{"compound": "CsNaSe", "space_group": "P4/nmm", "method": "r²SCAN+rVV10", "shear modulus of elasticity [GPa]": 10, "Young's modulus [GPa]": 26}
{"compound": "Nb3Co3CuInSn2", "space_group": "Imm2", "method": "r²SCAN", "shear modulus of elasticity [GPa]": 72, "Young's modulus [GPa]": 189}
{"compound": "YBO3", "space_group": "R-3c", "method": "PBEsol", "shear modulus of elasticity [GPa]": 57, "Young's modulus [GPa]": 150}
{"compound": "BaPtSe2", "space_group": "Cmcm", "method": "r²SCAN+rVV10", "shear modulus of elasticity [GPa]": 18, "Young's modulus [GPa]": 46}
{"compound": "W2Sb", "space_group": "P4/nmm", "method": "r²SCAN", "shear modulus of elasticity [GPa]": 50, "Young's modulus [GPa]": 127}
{"compound": "Pd5AuPb2", "space_group": "P4/mmm", "method": "r²SCAN", "shear modulus of elasticity [GPa]": 32, "Young's modulus [GPa]": 88}
{"compound": "LiVF6", "space_group": "P-31c", "method": "r²SCAN+U+rVV10", "shear modulus of elasticity [GPa]": 8, "Young's modulus [GPa]": 21}
{"compound": "GdSnI8O23F", "space_group": "P1", "method": "r²SCAN+rVV10", "shear modulus of elasticity [GPa]": 15, "Young's modulus [GPa]": 40}
{"compound": "Ba2Ni2GaP", "space_group": "Cmc21", "method": "r²SCAN", "shear modulus of elasticity [GPa]": 22, "Young's modulus [GPa]": 60}
{"compound": "NaCrF6", "space_group": "P-1", "method": "r²SCAN+U+rVV10", "shear modulus of elasticity [GPa]": 11, "Young's modulus [GPa]": 28}
{"compound": "Ir2Ga", "space_group": "P2/m", "method": "r²SCAN", "shear modulus of elasticity [GPa]": 105, "Young's modulus [GPa]": 280}
{"compound": "ReOs3Ir3", "space_group": "R3m", "method": "r²SCAN", "shear modulus of elasticity [GPa]": 234, "Young's modulus [GPa]": 587}
{"compound": "BaPb2F6", "space_group": "I4/mmm", "method": "r²SCAN+U", "shear modulus of elasticity [GPa]": 25, "Young's modulus [GPa]": 66}
{"compound": "WN", "space_group": "P63/mmc", "method": "r²SCAN", "shear modulus of elasticity [GPa]": 249, "Young's modulus [GPa]": 621, "lab value": "WN (phase not stated): Young's modulus = 390 GPa (single crystal)"}
{"compound": "SnVO2", "space_group": "R-3m", "method": "r²SCAN", "shear modulus of elasticity [GPa]": 55, "Young's modulus [GPa]": 144}
{"compound": "LiCaCuSnS4", "space_group": "I-4", "method": "r²SCAN+rVV10", "shear modulus of elasticity [GPa]": 11, "Young's modulus [GPa]": 30}